At the PBE level, a neutral Si-on-C antisite in SnSi3CGe3 [R3m] (32-atom cell) shows a max. displacement of host atoms of 0.358 Å.
At the PBEsol level, Hᵢ[0] in hcp Al [P6₃/mmc] (calculated in a cell of 48 atoms) shows a max. displacement of host atoms of 0.054 Å.
According to PBE, V_O[0] (site 2 of 2) in HfZrTi₂O₈ [I4̄] (calculated in a cell of 24 atoms) has a max. displacement of host atoms of 0.193 Å.
According to PBEsol, Alᵢ[0] in GaAlN₂ [P3m1] (calculated in a cell of 36 atoms) has a max. displacement of host atoms of 1.154 Å.
According to r2SCAN, Bᵢ[0] in TiP-type ZrAs [P6₃/mmc] (calculated in a cell of 32 atoms) has a max. displacement of host atoms of 0.128 Å.
At the PBE+D3(BJ) level, Cuᵢ[0] in NbWSe₄ [P6̄m2] (24-atom supercell at -2.4% (0001) epitaxial strain) shows a max. displacement of host atoms of 0.236 Å.
According to PBE, Hᵢ[0] in Cd₃Zn₂S₅ [Cm] (calculated in a cell of 30 atoms) has a max. displacement of host atoms of 0.392 Å.
According to r2SCAN, Hᵢ[0] in Hf₂SnGeO₈ [Cmmm] (calculated in a cell of 24 atoms) has a max. displacement of host atoms of 0.240 Å.
At the PBEsol level, Hᵢ[0] in Si₂CO₆ [C2] (calculated in a cell of 36 atoms) shows a max. displacement of host atoms of 0.873 Å.
At the r2SCAN level, Hᵢ[0] in SnGe₄ [C2/m] (calculated in a cell of 30 atoms) shows a max. displacement of host atoms of 0.545 Å.
According to PBEsol, Mgᵢ[0] in wurtzite MgS (36-atom supercell at +1.6% (0001) epitaxial strain) has a max. displacement of host atoms of 0.362 Å.
According to PBE, Tiᵢ[0] in TiTaSi₂ [R3̄m] (calculated in a cell of 28 atoms) has a max. displacement of host atoms of 1.103 Å.
According to PBEsol, Oᵢ[0] in rutile ZnF₂ (calculated in a cell of 24 atoms) has a max. displacement of host atoms of 1.434 Å.
According to PBE, Hᵢ[0] in Zr₂AlN MAX phase (calculated in a cell of 32 atoms) has a max. displacement of host atoms of 0.103 Å.
According to PBEsol, Oᵢ[0] in TiO₂ [Imma] (30-atom supercell at +3% (100) epitaxial strain) has a max. displacement of host atoms of 0.697 Å.
According to PBEsol, V_O[0] (site 3 of 3) in SnSi₂O₆ [C2] (calculated in a cell of 36 atoms) has a max. displacement of host atoms of 0.528 Å.
At the PBEsol level, Hᵢ[0] in CaB₃C₃ [R3m] (calculated in a cell of 28 atoms) shows a max. displacement of host atoms of 0.581 Å.
According to PBE, Gaᵢ[0] in CuPt-ordered Ga₂AsSb [R3m] (calculated in a cell of 28 atoms) has a max. displacement of host atoms of 0.168 Å.
According to PBEsol, a neutral Ag interstitial in Ag2CO3 [P21/m] (36-atom cell) has a max. displacement of host atoms of 1.015 Å.
According to PBEsol, a neutral Ge interstitial in PbGeSi14 [P-42m] (32-atom cell) has a max. displacement of host atoms of 1.131 Å.
At the PBEsol level, Oᵢ[0] in VO₂(R) (calculated in a cell of 24 atoms) shows a max. displacement of host atoms of 0.680 Å.
According to PBEsol, a neutral O vacancy (site 2 of 4) in PbTi4P6O24 [R-3] (35-atom cell) has a max. displacement of host atoms of 0.273 Å.
According to PBE, V_O[0] (next to 1 Ta) in K₂TaNbO₆ [P4mm] (calculated in a cell of 30 atoms) has a max. displacement of host atoms of 0.208 Å.
At the PBEsol level, Nᵢ[0] in Sc₂In₂GaN₅ [R3m] (calculated in a cell of 30 atoms) shows a max. displacement of host atoms of 0.607 Å.
According to r2SCAN, V_B[0] in FeB-type TiB (calculated in a cell of 32 atoms) has a max. displacement of host atoms of 0.181 Å.
According to PBEsol, Hᵢ[0] in LiMnO₂ [Fddd] (calculated in a cell of 32 atoms) has a max. displacement of host atoms of 0.390 Å.
At the r2SCAN level, Teᵢ[0] in TlSe-type TlInTe₂ (calculated in a cell of 32 atoms) shows a max. displacement of host atoms of 0.918 Å.
At the r²SCAN+rVV10 level, Oᵢ[0] in W₄SeTe₇ [Cm] (calculated in a cell of 24 atoms) shows a max. displacement of host atoms of 0.091 Å.
At the r²SCAN+D3(BJ) level, Gaᵢ[0] in In₃GaSe₃S [P3m1] (calculated in a cell of 32 atoms) shows a max. displacement of host atoms of 0.266 Å.
According to PBE, Hᵢ[0] in zinc-blende SiGe (calculated in a cell of 54 atoms) has a max. displacement of host atoms of 0.483 Å.
According to PBE, Siᵢ[0] in Hf₆AlSiC₄ [P6̄m2] (calculated in a cell of 36 atoms) has a max. displacement of host atoms of 0.477 Å.
At the PBE level, Nᵢ[0] in orthorhombic W₂C (calculated in a cell of 24 atoms) shows a max. displacement of host atoms of 0.151 Å.